First-principles data

anti-CdI2-type dititanium oxide(10-10) slab, 7.7 Å film by GGA-PBE (remark: doubtful: it includes the strain energy of another functional's geometry) => surface energy 2.62 J/m²
tin disulfide (SnS2) (space group Fd-3m), (001) slab, 5.3 Å film by PBE0@PBE => calculated band gap 2.83 eV [measured: SnS2 (P-3m1): band gap 2.1 eV (n-type)]
InCuNa2P2(001) slab (space group P-4m2), 7.1 Å film by HSE06 => calculated smallest direct gap 0.815 eV
wurtzite MgO (space group P63mc), (11-20) surface, 5.0 Å film by MACE-MPA-0+D3(BJ) (machine-learned potential) => surface energy 1.71 J/m² [measured: MgO (Fm-3m): mean surface energy 1 J/m² (298 K, in vacuum)]
NiPtV(110) slab (space group Pmmm), 8.5 Å film by r²SCAN => density of states within about 0.2 eV of the Fermi level 1.062 states/eV per atom
galena (lead sulfide), (001) slab, 8.9 Å film by GGA-PBEsol => mean distance to the nearest neighbour 2.854 Å, distance between the film's outermost nuclei 5.735 Å, shortest distance between two atoms 2.840 Å
NiAs2O6(11-20) slab (space group P-31m), 4.9 Å film by GGA-PBE => mean distance to the nearest neighbour 1.805 Å, distance between the film's outermost nuclei 4.223 Å, shortest distance between two atoms 1.721 Å
GaIn4P3As2(11-20) slab (space group R3m), 8.3 Å film by LAK => ionization potential 5.44 eV
In2BiSbTe6 (space group Cm), free-standing 2D crystal, 1 layer by r²SCAN+rVV10 => calculated band gap 0.17 eV
TiCo(110) slab (space group Pm-3m), 6.2 Å film by GGA-PBE (remark: doubtful: it includes the strain energy of another functional's geometry) => surface energy 1.71 J/m²
PtNiGeSi (space group P21/m) by GGA-PBE => density of states within about 0.4 eV of the Fermi level 0.372 states/eV per atom
Al2H3P3O9 (space group P63/m), Cl substituting for O (2-fold site), 1 in 18 by RPBE => net spin moment of the cell 1 μB, largest spin moment on one atom 0.282 μB
Sn4PbSeTe4(110) slab (space group I4mm), 6.4 Å film by GGA-PBE => electron affinity 3.55 eV
K3CsCl2I2 (space group I4/mmm) by RPBE+D3(BJ) (remark: doubtful: it includes the strain energy of another functional's geometry) => energy of mixing from K2ClI and Cs2ClI in the P4/mmm structure 10.80 meV/atom
CrNbW2N4 (space group P3m1), S replacing N (site 6 of 8), 4.17% S by GGA-PBEsol => density of states within about 0.4 eV of the Fermi level 0.450 states/eV per atom
ZnMgO2 (space group P3m1), neutral missing Mg atom (site 3 of 3), 36-atom cell, from the pure elements by LDA (remark: doubtful: it includes the strain energy of another functional's geometry) => defect formation energy 8.91 eV
NaO3Br (space group P213), (001) surface, 13.3 Å film by GGA-PBE => electron affinity 2.09 eV
SnAuNi2 (space group P4/mmm), Cd replacing Sn, 1 in 8 by GGA-PBE => density of states within about 0.4 eV of the Fermi level 0.573 states/eV per atom
NbWSi4 (space group P21/m) by GGA-PBE => volume 14.2 Å³ per atom
gallium arsenide (GaAs) (space group P3m1) by GGA-PBE => calculated widest gap near the Fermi level 0.476 eV, calculated gap between filled and empty levels 0.476 eV [measured: GaAs (phase not stated): band gap 1.42 eV (300 K, from Varshni fit)]
Al3CuNi(11-20) slab (space group P3m1), 6.1 Å film by GGA-PBEsol => work function 4.65 eV
Sn4Si7Ge (space group Cm) by HSE06 => calculated band gap 0.66 eV
InScN2 (space group P4/mmm) by LDA => shear modulus (Hill average) 123.8 GPa, Young's modulus (Hill average) 307.7 GPa, energy of mixing from ScN and InN in the Fm-3m structure 87.32 meV/atom, Poisson's ratio (Hill average) 0.242, longitudinal speed of sound in a polycrystal 7.411 km/s, transverse speed of sound in a polycrystal 4.321 km/s
MoW2, film, in (001) orientation,, about 14 Å thick by GGA-PBEsol => lattice constant a 3.145 Å, mean distance to the nearest neighbour 2.674 Å, height between the outermost atoms 12.24 Å
GaInP2 (space group P3m1), neutral P antisite on the In site, 36-atom cell, from the pure elements by GGA-PBEsol => defect formation energy 1.67 eV
CuAu-ordered AlGaN2 (space group P-4m2) by PBEsol+D3(BJ)-ATM => volume 10.8 Å³ per atom
Ga5N2SbAs2 (space group P1) by GGA-PBEsol => energy of formation -0.19 eV per atom
MnRhP4 (space group P2/m), (110) surface, 9.7 Å film by LDA => density of states within about 0.2 eV of the Fermi level 0.528 states/eV per atom, spin polarisation near the Fermi level -12.22 %, largest spin moment on one atom 0.397 μB
Fe2CoNi2 (space group I4/mmm) by MACE-MPA-0 (machine-learned potential) => elastic constant C44 98.18 GPa, Poisson's ratio (Hill average) 0.353, longitudinal speed of sound in a polycrystal 5.248 km/s, transverse speed of sound in a polycrystal 2.503 km/s, elastic Debye temperature 371.8 K
Sr2SbCl (space group P3m1), neutral missing Sr atom (6-fold site), 36-atom cell, from the pure elements by GGA-PBEsol => defect formation energy 4.00 eV
SnGeS3Se (space group C2/m) by r²SCAN => bulk modulus 49 GPa
GaAl3In4O12 (space group R3) by GGA-PBE => density 6.177 g/cm³, mean distance to the nearest neighbour 1.963 Å, lattice constant a 5.228 Å, lattice constant c 27.32 Å, mean distance from Al to its 6 nearest neighbours 1.967 Å, mean distance from Ga to its 6 nearest neighbours 2.034 Å